Simulation summary

Formula  Symmetry  Case  Theory  Remark  Result
monoclinic hafnium(IV) oxide  No. 14  phosphorus dopant on an oxygen site, at the O site with 3 Hf neighbors (average distance 2.08 Å), spin moment 0 μB in the +5 charge state and 1 μB in the +4 charge state, with the +4 charge state in a metastable structure  HISS  it has rearranged away from the named sites; one charge is never the lowest (negative U); an unsure charge correction; such values missed their lab check  vertical photoluminescence energy for electron capture at charge +5 1.33 eV; vertical electron photoionization energy of the defect in charge state +4 5.58 eV
free-standing β-Ga2O3 (010) slab (C2/m phase) with 10 cation layers  -  indexing cell 12.2 Å × 3.0 Å × 5.8 Å, HCl uptake of 3 per 69 Å² per side  r2SCAN+rVV10  not checked against measurements  surface stress f_xx (x along the 5.81 Å cell edge, tensile > 0) -0.74 N/m; tension-positive surface stress at right angles to the cell's 5.81 Å side -1.26 N/m; unsigned shear surface stress along the cell's 5.81 Å side 0.24 N/m
3C-carborundum  No. 216  strontium dopant on a silicon site, charge state +2, 2 unpaired electrons, free-carrier scattering neglected, defect concentration 1 × 10²⁰ cm⁻³  HSE06 (partly with r2SCAN force constants) + T-matrix and Boltzmann transport  the same calculation in r2SCAN missed its lab check on dopants that give free carriers; the defect's scattering is probably a little low; leaves out scattering by the defect's spin or reorientation; from a small supercell, whose images affect the defect strongly  mean phonon relaxation rate due to defect scattering at 2 THz 4.0 ns⁻¹; mean phonon relaxation rate due to defect scattering at 3 THz 470 ns⁻¹; mean phonon relaxation rate due to defect scattering at 4 THz 130 ns⁻¹; mean phonon relaxation rate due to defect scattering at 6 THz 55 ns⁻¹; mean phonon relaxation rate due to defect scattering at 8 THz 130 ns⁻¹; mean phonon relaxation rate due to defect scattering at 12 THz 110 ns⁻¹
splitting of adsorbed RhF into rhodium and fluorine adatoms on the (111) face of rhodium already covered with 23.8 boron atoms per square nanometer  -  slab area 1.01 × 10⁻¹⁴ cm² per cell  RPBE//rev-vdW-DF2  the surface itself rearranges; a bond is so stretched that an adsorbate may be little more than its pieces; the layer rearranges into a lower form than its reference; the layer has a lower arrangement that the search missed; the saddle has no imaginary mode on a rigid slab; counts from the reactant's rearranged layer  forward barrier E_a,fwd, referenced to the adsorbed reactant 0.08 eV